{"compound": "orthorhombic NiPdGe2", "space_group": "Pmn2_1", "method": "PBEsol", "energy of formation [eV/atom]": -0.40}
{"compound": "rhombohedral ScTlZnO4", "space_group": "R3m", "method": "PBE", "energy of formation [eV/atom]": -1.84}